DFT results

Calculations on HgPtCl6 (C2/m) (+1.5% uniaxial strain along [001]) with HSE06+D3 yield a maximum distance from Hg to its first-shell neighbors of 2.953 Å and a strain averaged over the two transverse directions of -0.447 %.
Calculations on Mg2CdHgSe4 (Pm) (+1.5% biaxial strain in the (100) plane) with r²SCAN yield a maximum distance from Hg to its first-shell neighbors of 3.204 Å and a strain along the (100) plane normal of -1.265 %.
With r²SCAN, we obtain for MgHg4STe4 (Imm2) (-3% uniaxial strain along [001]) a maximum distance from Hg to its first-shell neighbors of 2.842 Å and a strain averaged over the two transverse directions of 1.181 %.